Simulation summary

SevenNet-l3i5 (machine-learned potential) predicts that CrMoNb$_{2}$N$_{4}$ in P$\bar{6}$m2 has a formation energy from the elements of -0.53 eV per atom.
SevenNet-l3i5 (machine-learned potential) predicts that V3Mo3Sb2 in R32 has a formation energy from the elements of -0.17 eV per atom.
HSE gives HfLi$_{2}$Na$_{2}$S$_{2}$O$_{2}$ in C2/m a formation energy from the elements of -1.93 eV per atom.
HSE predicts that Sc$_{3}$As$_{2}$Te in P6$_{3}$/mmc (remark: doubtful: it includes the strain energy of another functional's geometry) has a formation energy from the elements of -1.59 eV per atom.
When Ga2O3 (C2/m) is measured, the formation enthalpy is -1100 kJ/mol, or -2.2 eV/atom (298 K). SevenNet-0 (machine-learned potential) predicts that CaIrO3-type Ga$_{2}$O$_{3}$ in Cmcm has a formation energy from the elements of -1.63 eV per atom.
HSE gives Cd$_{3}$Mg$_{2}$S$_{3}$Se$_{2}$ in Imm2 a formation energy from the elements of -1.05 eV per atom.
MACE-MPA-0 (machine-learned potential) gives W2Pt2AgAu in Imma a formation energy from the elements of -0.13 eV per atom.
GGA-PBEsol predicts that YPS in Pnma has a formation energy from the elements of -1.68 eV per atom.
optB86b-vdW predicts that PdSc$_{2}$Si$_{2}$ in C2/m (remark: doubtful: it includes the strain energy of another functional's geometry) has a formation energy from the elements of -0.93 eV per atom.
r²SCAN predicts that In$_{6}$NP$_{4}$As in P3m1 has a formation energy from the elements of -0.23 eV per atom.
GGA-PBEsol gives Cs<sub>2</sub>TaOCl<sub>5</sub> in I4mm a formation energy from the elements of -1.96 eV per atom.
BLYP predicts that Ag$_{4}$V in C2/m (remark: doubtful: it includes the strain energy of another functional's geometry) has a formation energy from the elements of 0.33 eV per atom.
SCAN gives Pt$_{2}$Si$_{3}$ in P$\bar{3}$m1 (remark: doubtful: it includes the strain energy of another functional's geometry) a formation energy from the elements of -0.46 eV per atom.
r²SCAN gives Ba4BiTe2I in I4/mmm a formation energy from the elements of -1.88 eV per atom.
WC gives GaAl$_{2}$InAs$_{2}$Sb$_{2}$ in Cm (remark: doubtful: it includes the strain energy of another functional's geometry) a formation energy from the elements of -0.21 eV per atom.
SevenNet-l3i5 (machine-learned potential) gives InPF$_{6}$ in R$\bar{3}$ (remark: doubtful) a formation energy from the elements of -2.49 eV per atom.
r2SCAN+rVV10 predicts that Sn$_{2}$Te$_{3}$ in R$\bar{3}$m (remark: doubtful: it relaxed to a cell whose proportions differ from the given one's by over 8%) has a formation energy from the elements of -0.20 eV per atom.
mBEEF gives Hf$_{5}$Ta$_{2}$ in C2/m a formation energy from the elements of 0.11 eV per atom.
r²SCAN predicts that Ba$_{2}$Sb$_{2}$O$_{7}$ in C2/m (remark: doubtful) has a formation energy from the elements of -2.12 eV per atom.
GGA-PBEsol gives Nb$_{4}$Ta$_{2}$As$_{3}$P$_{3}$ in Cm a formation energy from the elements of -0.88 eV per atom.
N12 gives Al$_{3}$Tl$_{2}$P$_{3}$S$_{3}$ in Pmm2 a formation energy from the elements of -0.30 eV per atom.
vdW-DF-C09 gives Sn$_{4}$Ge$_{7}$C$_{5}$ in Pm (remark: doubtful: it includes the strain energy of another functional's geometry) a formation energy from the elements of 0.56 eV per atom.
MACE-MPA-0 (machine-learned potential) gives SnSi$_{7}$C$_{2}$ in Cm a formation energy from the elements of 0.26 eV per atom.
DFT-LDA predicts that MoW$_{2}$Te$_{6}$ in C2/m (remark: doubtful: it includes the strain energy of another functional's geometry) has a formation energy from the elements of 0.02 eV per atom.